{"formula": "GaFe₉", "sg": "P4/m", "xc": "DFT (r2SCAN)", "bulk modulus [GPa]": 164}
{"formula": "K3SnTe3", "sg": "C2/m", "xc": "r2SCAN+rVV10", "bulk modulus [GPa]": 16}
{"formula": "CaCuVO4F", "sg": "C2/c", "xc": "DFT (r2SCAN)", "bulk modulus [GPa]": 73}
{"formula": "Zn2BPN4", "sg": "Pc", "xc": "DFT (r2SCAN)", "bulk modulus [GPa]": 243}
{"formula": "Sn₆Ni₆V₅", "sg": "Cm", "xc": "DFT (r2SCAN)", "bulk modulus [GPa]": 115}
{"formula": "CuNi15Th16N32", "sg": "I4/m", "xc": "DFT (r2SCAN)", "bulk modulus [GPa]": 187}
{"formula": "CsAs2Se3", "sg": "Pnma", "xc": "r2SCAN+rVV10", "bulk modulus [GPa]": 18}
{"formula": "Ga₄Au₃Ca", "sg": "P4/mmm", "xc": "r2SCAN+rVV10", "bulk modulus [GPa]": 89}
{"formula": "Ba₃O₂", "sg": "I4₁md", "xc": "r2SCAN+rVV10", "bulk modulus [GPa]": 20}
{"formula": "MoIr5Pt3", "sg": "Imm2", "xc": "DFT (r2SCAN)", "bulk modulus [GPa]": 324}
{"formula": "NiCu4Ge", "sg": "P4/nmm", "xc": "DFT (r2SCAN)", "bulk modulus [GPa]": 161}
{"formula": "ScY₃S₆", "sg": "P2₁/m", "xc": "r2SCAN+rVV10", "bulk modulus [GPa]": 92}